Simulation summary

## ZrSi3C4 in Amm2, #38, on the lattice of TiSi3C4
GFN1-xTB (tight binding) results
bulk modulus B0: 261 GPa

## Ag2Co8Ni in C2/m, #12
PET-OMat-S (machine-learned potential) results
bulk modulus B0: 162 GPa

## CrCo2B4 in Immm
r2SCAN results
bulk modulus B0: 317 GPa

## ordered Cd0.25Zn0.75S0.5Se0.5 in Pmm2, #25
PET-MAD-S 1.6 (machine-learned potential) results
bulk modulus B0: 64 GPa

## ε-trinickel nitride
MACE-MPA-0 (machine-learned potential) results
bulk modulus B0: 200 GPa

## PbNbF6 in Fm-3m, #225
r2SCAN results
bulk modulus B0: 54 GPa

## palladium monosilicide in Pm-3m, #221, at 3 GPa
r2SCAN results
bulk modulus B0: 179 GPa

## Pt2NiAgCu8 in P2/m
EAM (force field) results
bulk modulus B0: 128 GPa

## ordered Cs0.5Rb0.5LaO2 in P-6m2, #187
SevenNet-l3i5 (machine-learned potential) results
bulk modulus B0: 63 GPa

## CsGeBiCl6 in P312, #149
PET-OMAD-S (machine-learned potential) results
bulk modulus B0: 12 GPa

## Ga5N2P2As in Imm2, #44
MACE-MPA-0 (machine-learned potential) results
bulk modulus B0: 88 GPa

## ordered Cs0.5K0.5ZnBi in P-3m1, #164
PBEsol results
bulk modulus B0: 23 GPa

## MoPdPt in Cmmm, #65
HISS results
bulk modulus B0: 260 GPa

## FeCo2Pt5 in Imma, #74
PET-OMat-S (machine-learned potential) results
bulk modulus B0: 142 GPa

## BaSrRhH5 in Imm2
SevenNet-l3i5 (machine-learned potential) results
bulk modulus B0: 40 GPa

## MgCoNi3O8 in R-3m, #166
PBEsol results
bulk modulus B0: 109 GPa

## AgCd2AlTe4 in I-42m, #121
PBEsol results
bulk modulus B0: 45 GPa

## RbLiTeBr4Cl2 in C2, #5
r2SCAN results
bulk modulus B0: 13 GPa

## VRuGa in P63/mmc, #194
PBEsol results
bulk modulus B0: 221 GPa

## RbVN2 in Fd-3m, #227
SG4 results
bulk modulus B0: 109 GPa

## Au3Cu in P63/mmc, #194
r2SCAN results
bulk modulus B0: 153 GPa

## Ba5P2OSe in P4/mmm, #123
MACE-MPA-0 (machine-learned potential) results
bulk modulus B0: 41 GPa

## TaPtSe2Te2 in P-3m1
vdW-DF-C09 results
bulk modulus B0: 52 GPa

## indium oxide bromide in Pmmn, #59
r2SCAN+D3(BJ) results
bulk modulus B0: 37 GPa